We ran RPBE//r²SCAN+rVV10 on the reaction Al* + F* + H2(g) → AlH* + HF(g) at the added Al atom (originally bonded to 5 F) on α-AlF3(01-12) with one added AlF3 unit (1.92 nm² cell) (remark: not checked against measurements) and found that its reaction energy ΔE for taking up the ligand is 1.48 eV.
When the reaction Hf* + F* + CH3OH(g) → Hf(OCH3)* + HF(g) at a top Hf atom (originally bonded to already come out onto the surface, 6.3 Å from its site, and has 6 F) on fluorinated m-HfO2(-111) with 18.3 F/nm² (in a rebuilt form of the surface, 1.31 nm² cell) is calculated with r²SCAN+rVV10 (remark: not checked against measurements; includes a rearrangement of the surface; the surface has many rebuilt forms, and lower ones may exist; the surface is metastable, as it has a lower form), the reaction energy ΔE for taking up the ligand is 0.01 eV.
We ran ωB97M-V//r²SCAN+rVV10 on the reaction Al(Me2amd)* + F* + H(Me2amd)(g) → Al(Me2amd)2* + HF(g) (Me2amd = N,N'-dimethylacetamidinate) at a top Al atom (originally bonded to 3 F and 3 O) on fluorinated α-Al2O3(0001), with 10.2 F per nm² (in a rebuilt form of the surface, 1.37 nm² cell) (remark: not checked against measurements; the starting site has a lower form; the surface has many rebuilt forms, and lower ones may exist) and found that its reaction energy ΔE for taking up the ligand is -0.45 eV.
We ran HSE06-D3(BJ)//r²SCAN+rVV10 on the reaction Zr(CH3)* + F* + CH4(g) → Zr(CH3)2* + HF(g) at the added Zr atom (originally bonded to 6 F) on β-ZrF4(100) carrying one extra ZrF4 formula unit (1.54 nm² cell) (remark: not checked against measurements) and found that its reaction energy ΔE for taking up the ligand is 2.45 eV.